Q: What does r²SCAN give for As2SSe2 in Immm?
A: The volume is 22.2 Å^3/atom.

Q: What does HSE06+D3(BJ) give for TaNbPt2S6Se2 in Cm (-4.5% biaxial strain in the (001) plane)?
A: The volume is 17.0 Å^3/atom.

Task: estimate the SevenNet-l3i5+D3(BJ) (machine-learned potential) result for ZnMg3S3Se in R3m (+1.5% biaxial strain in the (11-20) plane).
Answer: volume 22.7 Å^3/atom

Q: What does MS1 give for Al5As4Sb in I-4m2 (-0.5% uniaxial strain along [001])?
A: The volume is 24.4 Å^3/atom.

Task: estimate the GGA-PBEsol result for Ag2CdSnTe3Se in Cm.
Answer: volume 31.3 Å^3/atom

Task: estimate the PET-OMat-S (machine-learned potential) result for HfAgZn2 in F-43m.
Answer: volume 17.0 Å^3/atom

Q: What does GGA-PBEsol give for Ni4PtAl5 in P4/mmm?
A: The volume is 12.3 Å^3/atom.

Q: What does GGA-PBEsol give for Na2Li2SrP2 in R-3m?
A: The volume is 20.4 Å^3/atom.

Task: estimate the HISS result for SrAu2AgZn2 in C2/m.
Answer: volume 21.1 Å^3/atom

Task: estimate the N12 result for Cd5Se3Te2 in R3m (-1.5% uniaxial strain along [0001]).
Answer: volume 30.7 Å^3/atom

Task: estimate the r²SCAN result for VWCN in P3m1 (+0.8% uniaxial strain along [11-20]).
Answer: volume 9.6 Å^3/atom

Task: estimate the MACE-MPA-0 (machine-learned potential) result for Sr2Ru4Si3Ge in Amm2 (at 2.5 GPa).
Answer: volume 18.7 Å^3/atom

Q: What does GFN1-xTB (tight binding) give for Ga5P3As2 in R3m?
A: The volume is 23.0 Å^3/atom.

Task: estimate the PET-MAD-S 1.6 (machine-learned potential) result for La2RhCuC in P4/mmm.
Answer: volume 21.7 Å^3/atom

Q: What does GGA-PBEsol give for OsPt5 in Cmmm?
A: The volume is 14.8 Å^3/atom.

Q: What does r²SCAN give for SrCaLa2Pd4As4 in C2/m?
A: The volume is 22.5 Å^3/atom.